DFT results

crystal & space group & system & functional & remark & result \\
\hline
4H-SiC & P63mc & interstitial H, net spin 0 μB at charge +1 and 1 μB at charge 0 & HISS & one charge is never the lowest (negative U); one vibration describes it poorly; from an extrapolated curve; such values missed their lab check & S (q = 0, from the q = +1 geometry) 21 \\
monoclinic hafnium(IV) oxide & P21/c & nitrogen substitutional on oxygen paired with interstitial hydrogen (N_O–H_i), 3-fold Hf-coordinated O site, mean distance 2.08 Å, total magnetic moment 0 μB for q = +2 and 1 μB for q = +1 & HSE06 & a lower electronic state was found; one charge is never the lowest (negative U); one vibration describes it poorly; such values missed their lab check & S (q = +2, from the q = +1 geometry) 37; energy of the effective phonon mode at charge +2, 1D configuration coordinate for the +2/+1 transition 79 meV; S (q = +1, from the q = +2 geometry) 100; energy of the effective phonon mode at charge +1, 1D configuration coordinate for the +2/+1 transition 32 meV \\
low quartz (silicon(IV) oxide) & - & mercury substitutional on silicon (Hg_Si), total spin moment of 0 μB in the 0 charge state and 1 μB in the -1 charge state, with a metastable structure in the -1 charge state & DD-r²SCAN & a lower electronic state was found; one vibration describes it poorly; such values missed their lab check & S (q = 0, from the q = -1 geometry) 66; energy of the effective phonon mode at charge 0, 1D configuration coordinate for the 0/-1 transition 57 meV; S (q = -1, from the q = 0 geometry) 300; energy of the effective phonon mode at charge -1, 1D configuration coordinate for the 0/-1 transition 17 meV \\
β-trisilicon tetranitride & P63/m & rhodium substitutional on silicon (Rh_Si), total spin moment of 3 μB in the -2 charge state and 2 μB in the -3 charge state, with a metastable structure in the -3 charge state & r²SCAN & a lower electronic state was found; one charge is never the lowest (negative U); one vibration describes it poorly; such values missed their lab check & S (q = -2, from the q = -3 geometry) 62; energy of the effective phonon mode at charge -2, 1D configuration coordinate for the -2/-3 transition 24 meV; S (q = -3, from the q = -2 geometry) 25; energy of the effective phonon mode at charge -3, 1D configuration coordinate for the -2/-3 transition 23 meV; FWHM at 0 K of the luminescence from hole capture by a centre of charge -3 0.49 eV \\
InGaZnO4 & P2/m & Se on O's site, with its cations ordered, on the O site with 2 Ga + 2 Zn neighbours at a mean 2.03 Å, net spin 0 μB at charge +2 and 1 μB at charge +1 & HSE06 & one charge is never the lowest (negative U); one vibration describes it poorly; from an extrapolated curve; such values missed their lab check & S (q = +1, from the q = +2 geometry) 120 \\
gallium mononitride & - & fluorine substitutional on nitrogen (F_N), total spin moment of 0 μB in the +2 charge state and 1 μB in the +1 charge state & HSE06 & one charge is never the lowest (negative U); one vibration describes it poorly; from an extrapolated curve; such values missed their lab check & S (q = +1, from the q = +2 geometry) 26 \\
elemental silicon & - & germanium-vacancy complex (Ge_Si–Va_Si), total spin moment of 1 μB in the -1 charge state and 0 μB in the -2 charge state, with a metastable structure in the -1 charge state & DD-r²SCAN & one vibration describes it poorly; such values missed their lab check & S (q = -1, from the q = -2 geometry) 19; energy of the effective phonon mode at charge -1, 1D configuration coordinate for the -1/-2 transition 14 meV; S (q = -2, from the q = -1 geometry) 19; energy of the effective phonon mode at charge -2, 1D configuration coordinate for the -1/-2 transition 17 meV; FWHM at 0 K of the luminescence from hole capture by a centre of charge -2 0.05 eV \\
wurtzite AlN & P63mc & N on Al's site, net spin 1 μB at charge -1 and 2 μB at charge -2 & r²SCAN & one vibration describes it poorly; such values missed their lab check & S (q = -1, from the q = -2 geometry) 18; energy of the effective phonon mode at charge -1, 1D configuration coordinate for the -1/-2 transition 59 meV; energy of the effective phonon mode at charge -2, 1D configuration coordinate for the -1/-2 transition 33 meV \\
sapphire (aluminum(III) oxide) & - & ruthenium substitutional on aluminum (Ru_Al), total spin moment of 2 μB in the -3 charge state and 1 μB in the -4 charge state, with a metastable structure in the -3 charge state & r²SCAN & one charge is never the lowest (negative U); an unsure charge correction; one vibration describes it poorly; from an extrapolated curve; such values missed their lab check & S (q = -4, from the q = -3 geometry) 59 \\
zinc-blende Si0.5Ge0.5 & - & antimony substitutional on silicon paired with a vacant germanium site (Sb_Si–Va_Ge), ordered-alloy cell, N↑ − N↓ equivalent to 1 μB with defect charge 0 and 0 μB with defect charge -1 & r²SCAN & the same atoms are lower as another defect; may be a broken-symmetry spin state; it has rearranged away from the named sites; a lower electronic state was found; one vibration describes it poorly; from an extrapolated curve; such values missed their lab check & S (q = 0, from the q = -1 geometry) 26 \\
monoclinic zirconium(IV) oxide & - & vacant zirconium site (Va_Zr), total spin moment of 0 μB in the -2 charge state and 1 μB in the -3 charge state, with a metastable structure in the -2 charge state & HISS & one charge is never the lowest (negative U); a lower electronic state was found; one vibration describes it poorly; from an extrapolated curve; such values missed their lab check & S (q = -3, from the q = -2 geometry) 150 \\